Computed values

Compound  System  Method  Remark  Result
amorphous TiSi2O6  one CO2 molecule, at one cell's lowest site, centred 2.62 Å from the nearest atom of the undisturbed glass, closest contact O to Ti 2.28 Å  r²SCAN+rVV10  not checked against measurements; a learned potential made the glass; bonds of the glass change; for the intact gas, which may also react with the glass; counted from a lower form of the glass  solution energy E$_{sol}$ (gas-phase reference, negative = bound) -0.38 eV; ZPE correction to E$_{sol}$ 0.04 eV
zinc-blende ZnS  vanadium substitutional on Zn, global-minimum configuration found for each charge state  DFT-r2SCAN  not checked against measurements  Ω$_{rel}$ at q = 0 4.6 Å³; strain derivative of the formation energy in charge state 0 under tensile biaxial strain in the (001) plane -18 meV/%; rate of change of the formation energy with uniaxial-stress tensile strain along [110], q = 0, lowest value over orientations -18 meV/%; dE_f/dε for uniaxial stress ∥ [110] (ε > 0 in tension, q = 0, max. over orientations) 0 meV/%